First-principles data

According to r2SCAN+rVV10, the etch step (*Si)GeF3 + HF(g) → *SiH + GeF4(g) (HF breaking the last Ge-Si back bond; once the site has reacted with 2 HF) on (100)-oriented Si0.5Ge0.5 with a 2×1 surface whose dimer atoms each carry one H (Ge site, reactant r(Ge-F) = 1.73, 1.75, 1.75 Å and r(Ge-Si) = 2.39 Å, rupture of the 2.39 Å bond, A_cell = 1.22 nm²) (remark: may include the relief of strain in an etched pit; one random arrangement of the alloy) has a vibrational zero-point energy of the separated products relative to that of the separated reactants of 0.00 eV.
According to r2SCAN+rVV10, the reaction Te-O + HF → Te-F + H-O of one molecule with one Te-O bond in non-crystalline TeO2 (attack on Te bonded to 3 O, cleaving one typical 1.91 Å bond to O that bridges 2 Te at 131°) (remark: a learned potential made the glass; the molecule splits at another bond first; the attacked bond doesn't fully break) has a ZPE correction to the reaction energy (from the gas-phase molecule and pristine glass) of 0.09 eV.
At the r2SCAN+rVV10 level, the etch step F(g) → F (on the site's own Ge), with none of the surface's bonds parted (the first reaction of F• near the Ge-Ge back bond of (*Ge)2GeF2; once the site has reacted with 1 F2) on Ge(111), with one F on each top Ge atom (1.25 nm² cell) (remark: an adsorbed atom starts beneath the surface; its electronic state is in doubt) shows a reaction ZPE change, ΔZPE_rxn (product minus separated reactants) of 0.05 eV.
At the r2SCAN+rVV10 level, the etch step HF(g) → F (on 1 Hf) + H (on 1 O), with the surface's H-O formed, and O-H parted (HF splitting its H-F bond, starting over Hf and O) on hydroxylated m-HfO2(-111) with 2.3 terminal OH and 2.3 μ-OH per nm² (cell area 1.31 nm²) shows a reaction ZPE change, ΔZPE_rxn (product minus separated reactants) of 0.13 eV.